Computed values

## NaCl-type BaO, temperature: 600
Boltzmann equation in r2SCAN results
mean width of the phonons, as a share of their frequency, at 600 K by the Boltzmann equation in r2SCAN: 24.70 %

## SiO₂ (R32), temperature: 600
Boltzmann equation in r2SCAN results
mean width of the phonons, as a share of their frequency, at 600 K by the Boltzmann equation in r2SCAN: 9.00 %

## BeAl2TiO6 (Pnma), temperature: 600
Boltzmann equation in r2SCAN results
mean width of the phonons, as a share of their frequency, at 600 K by the Boltzmann equation in r2SCAN: 2.00 %
share of the lattice thermal conductivity that is tunnelling between modes at 600 K by the Boltzmann equation in r2SCAN: 19.00 %